Calculated properties

## BN (space group F-43m), (C$_{\mathrm{B}}$–C$_{\mathrm{B}}$) defect complex, charge +1, spin 1/2, about Cs symmetry, nucleus: B with 4 N at 1.55 to 1.57 Å, 2.35 Å from the atom with the most spin, mean of 2 alike
DD-PBE0 on HSE06 geometries results
isotropic component of the boron-11 hyperfine interaction: 19.0 MHz
axial part b of the boron-11 hyperfine tensor (where A∥ = a + 2b): 1.56 MHz
nuclear quadrupole coupling constant of ¹¹B: 0.40 MHz
∫(ρ↑ − ρ↓) dV over the atom's Voronoi cell: 0.020 electrons